{"compound": "NiRh", "space_group": "C2/m, monoclinic", "method": "r2SCAN", "magnetisation [T]": 0.78, "spin polarisation at Fermi level [%]": -37}
{"compound": "LaTaSn", "space_group": "P4/nmm, tetragonal", "method": "r2SCAN", "magnetisation [T]": 0.091, "spin polarisation at Fermi level [%]": 38}
{"compound": "CrMn6Ge6", "space_group": "P6/mmm, hexagonal", "method": "r2SCAN", "magnetisation [T]": 0.63, "spin polarisation at Fermi level [%]": -36}
{"compound": "La3GeSi", "space_group": "Pmmn", "method": "r2SCAN", "magnetisation [T]": 0.076, "spin polarisation at Fermi level [%]": 32}